Simulation summary

| crystal | space group | theory | states at Fermi level with spin-orbit coupling [per eV per atom] | cohesive energy with spin-orbit coupling [eV/atom] |
|---|---|---|---|---|
| Zn₃PtRh₂ | P4/mmm, #123 | DFT (r2SCAN) | 0.34 | 3.85 |